First-principles data

gaseous GaCl3(py), name: trichloro(pyridine)gallium | ωB97M-V without VV10//ωB97X-D3(BJ) (remark: not checked against measurements) | mean static electronic polarizability: 19.6 Å³
Mn single atom on pristine 1H-phase TaS2 monolayer, free-standing, initial adsorption site, periodic layer of 48 atoms per supercell | rev-vdW-DF2 | work function (on the atom's side): 5.61 eV
ZnInGaO4 (space group R3m), Hf on Ga's site, ordered model, charge +1, no free-carrier scattering, averaged over directions | r2SCAN + T-matrix and Boltzmann transport (remark: this method missed its lab check on dopants that give free carriers; the defect's scattering is probably a little low; the real, disordered material conducts heat much less well) | threshold defect concentration (lowering the lattice thermal conductivity at 300 K by 10%): 5.8e+19 cm⁻³
RuCl2(CO) adsorbate on Ru(0001) | rev-vdW-DF2 (remark: some starts fell apart, so it may be short-lived) | shortest bond from adsorbate Ru to surface Ru: 2.49 Å | shortest bond from adsorbate C to surface Ru: 2.21 Å | shortest bond from adsorbate O to surface Ru: 2.25 Å | shortest bond from adsorbate Cl to surface Ru: 2.46 Å | Ru-C bond length within the adsorbate: 1.93 Å | C-O bond length within the adsorbate: 1.25 Å
LaPt2Ge2 (space group P21/c), r2SCAN structure, axes b < c < a | r2SCAN+SOC + Boltzmann transport with a constant mean free path (remark: the same calculation in r2SCAN missed its lab check; so anisotropic that a polycrystal's value can lie far from the mean) | apparent carrier density from the size of the mean Hall coefficient at 295 K: 8.88 ×10²² cm⁻³ | Hall mobility at 295 K per nm of mean free path: 0.312 cm²/(V s)
Si2ON2 (space group Cmc21), Nb(Si), μ_i = μ_i(pure element) for every species | HSE (remark: a hybrid suits this metal reservoir poorly; not checked against measurements) | formation energy with Fermi level in mid gap: 2.83 eV | most stable charge with Fermi level in mid gap: 0.00 e | formation energy with Fermi level at valence band top (charge +1): -0.31 eV | formation energy with Fermi level at valence band top (charge 0): 2.83 eV | formation energy with Fermi level at valence band top (charge -1): 7.52 eV | formation energy with Fermi level at valence band top (charge -2): 13.20 eV
α-Al2O3 (space group R-3c), v(Al)-C(Al) associate, charge -1, spin 1/2, about C1 symmetry, nucleus: Al with 6 O at 1.83 to 1.98 Å, 1.93 Å from the atom with the most spin | PBEsol on HSE06 geometries | quadrupole coupling eQVzz/h of ²⁷Al: 7.57 MHz | net spin on the atom (in its Voronoi cell): -0.003 electrons
BiRe2O6 (space group C2/c), r2SCAN structure, axes b < c < a | HSE06 + Boltzmann transport with a constant mean free path (remark: the same calculation in r2SCAN missed its lab check; so anisotropic that a polycrystal's value can lie far from the mean) | apparent carrier density from the size of the mean Hall coefficient at 295 K: 0.674 ×10²² cm⁻³ | Hall mobility at 295 K per nm of mean free path: 3.00 cm²/(V s)
nitrided SiO2 on Si(001), Si atom (bonded to 3 O at 1.61 to 1.62 Å and 1 S at 2.10 Å; bonded to the added S; 1.7 Å into the amorphous SiO2 from the interface) at an N dangling bond (backed by two Si) with S in place of the N (charge 0; 2.1 Å into the amorphous SiO2 from the interface) in a stack | HSE06 ΔSCF (remark: atoms' shifts narrowly missed their lab check; one small model of the interface; the frozen core made Si's shifts 12% too large in test molecules) | core-level Si 2p binding-energy shift (relative to the same atom without the defect): 0.09 eV
3C-SiC (space group F-43m), B on C's site, 3C polytype, charge +1, spin 1, about C3v symmetry, nucleus: Si with 3 C at 1.86 to 1.88 Å and 1 B at 2.02 Å, 2.02 Å from the atom with the most spin, mean of 3 alike | r2SCAN on HSE06 geometries (remark: the ground state is unsure; the isotropic part lacks core polarization) | isotropic ²⁹Si hyperfine coupling a: 0.74 MHz | axial ²⁹Si hyperfine coupling b (A∥ = a + 2b): -8.23 MHz
amorphous Ga-Zn-O with Ga:Zn = 2:1, Zn atom (neighbours O at 1.95, 2.02, 2.06 and 2.08 Å; H at 1.74 Å; nearest metal Ga at 2.79 Å; 1.74 Å from the defect) at interstitial H (charge 0; as H on metal; nearest metals Zn at 1.7 Å, Zn at 1.8 Å, Zn at 2.1 Å, Ga at 3.3 Å and Ga at 3.5 Å) | LAK on r2SCAN geometries (remark: a learned potential made the glass; the isotropic part lacks core polarization; this form is never the stable one in HSE06) | isotropic ⁶⁷Zn hyperfine coupling: -58.3 MHz | principal ⁶⁷Zn hyperfine value (smallest in size): -45.7 MHz | principal ⁶⁷Zn hyperfine value (middle in size): -52.6 MHz | principal ⁶⁷Zn hyperfine value (largest in size): -76.5 MHz
an isolated pair of neutral Ru and W atoms, lowest electronic state found, classical scattering by the repulsive part of the potential, W striking Ru at rest, by laboratory energy | scalar-relativistic r2SCAN (remark: not checked against measurements) | nuclear stopping cross section (at 282 eV): 603 eV Å² | nuclear stopping cross section (at 846 eV): 1240 eV Å² | nuclear stopping cross section (at 2819 eV): 2490 eV Å² | nuclear stopping cross section (at 8457 eV): 4230 eV Å²
CHCHCCO adsorbed on Cu(111) | RPBE//rev-vdW-DF2 (remark: the same calculation in rev-vdW-DF2 missed its lab check) | formation energy (against CH4(g), H2O(g) and H2(g)): 7.95 eV
non-crystalline In–Ga–Zn oxide with [In]:[Ga]:[Zn] = 3:1:1, Zn atom (bonded to 4 O; 3.62 Å from the defect) at an O vacancy (charge +2; the missing O was bonded to 3 In and 1 Ga; nearest metals Ga at 2.1 Å, In at 2.5 Å, In at 2.5 Å, In at 2.7 Å and In at 3.3 Å) | HSE06 on r2SCAN geometries (remark: such values missed their lab check; a learned potential made the glass) | quadrupole coupling C_Q of ⁶⁷Zn: 31.8 MHz
gas-phase reaction cymene → cyclo[C(C(CH2)(CH3))CHCHC(CH3)CHCH] + H2, cymene: p-cymene | ωB97M-V//PBE0-D3(BJ) (remark: not checked against measurements) | reaction enthalpy at 298 K: 120.0 kJ/mol
gas-phase reaction Co(iPrCp)2 → Co(iPrCp) + iPrCp | a collision-limit estimate on r2SCAN-D4//PBE0-D3(BJ) (remark: not checked against measurements; a ground state's spin is unsure) | log10 of an upper bound on the high-pressure rate constant in s⁻¹ (200 °C): -21.4 | log10 of an upper bound on the high-pressure rate constant in s⁻¹ (300 °C): -13.9 | log10 of an upper bound on the high-pressure rate constant in s⁻¹ (400 °C): -8.6
elementary step HfBr3* → HfBr2* + Br* at the Hf/N-terminated (100) surface of HfN | RPBE//rev-vdW-DF2 (remark: this method puts whole depositions too far uphill; the program warned about an electronic state) | reaction energy (each species adsorbed separately): -0.30 eV
boron-doped wurtzite AlN (6.25% of cation sites), zero stress, one Al45B3N48 SQS supercell, best unconstrained minimum-energy path found for switching 48 f.u. | r2SCAN+rVV10 | volume per cation site (at the transition state): 20.53 Å³ | c/a ratio (at the transition state): 1.620 | computed band gap (at the transition state): 4.46 eV
the reaction HCOOH* + O* → HCOO* + OH* on Mo(111) | harmonic transition-state theory on rev-vdW-DF2 (remark: this method missed its lab check on barriers) | log10 of the forward rate constant in s⁻¹ (200 °C, per site at unit coverages): 13.0 | log10 of the forward rate constant in s⁻¹ (300 °C, per site at unit coverages): 12.9 | log10 of the forward rate constant in s⁻¹ (400 °C, per site at unit coverages): 12.8 | log10 of the backward rate constant in s⁻¹ (300 °C, per site at unit coverages): 8.9
AlN(0001) fully covered by NH2 and NH3 in a 3:1 ratio, one per top Al site, reaction N-H* + MoOCl4 → N-MoOCl3* + HCl, lateral cell area: 1.00 nm² | rev-vdW-DF2//r2SCAN+rVV10 (remark: r2SCAN+rVV10 missed its lab check on barriers; an electron probably moves on adsorption; other bonds change too; the adsorbed molecule is an ion; the polar slab has an unscreened field) | activation barrier (from the adsorbed state): 0.78 eV
an extra Li atom in amorphous Sc2O3, Fermi level at mid-gap | HSE06 on r2SCAN geometries (remark: not checked against measurements; a learned potential made the glass) | most stable charge state: 1 e
silicon (100)-(2×1) with a single hydrogen on each dimer atom, etch step (*Si)2(*SiH)SiH + H2O(g) + H2O(g) → (*Si)2(*SiH)Si(OH) + H2(g) + H2O(g) (H2O replacing H, with a second H2O as the proton's relay), lateral cell area of 1.18 nm² | r2SCAN+rVV10 (remark: this method missed its lab check on barriers) | activation barrier (from the adsorbed state): 1.20 eV | transition-state energy (relative to the separated reactants): 0.54 eV | reverse barrier (from the adsorbed products): 1.61 eV | overall barrier (largest rise from any state to a later one, desorption included): 1.20 eV
aqueous [Fe(NO3)(H2O)5]²⁺, pentagonal bipyramidal, sextet, ligand bound by 2 O; ligand, in any protonation state: nitrate | B3LYP-D4/C-PCM with no outer waters | O-H bond length of the most positive H: 0.974 Å | zero-point energy: 369.7 kJ/mol | coordination number of Fe: 7
the gas-phase dissociative electron attachment e⁻ + RuH2F2 → RuH2F + F⁻ | CCSD(T)//ωB97X-D3(BJ) (remark: not checked against measurements; a species has a lower, rearranged form) | thermochemical threshold energy at 0 K: 1.57 eV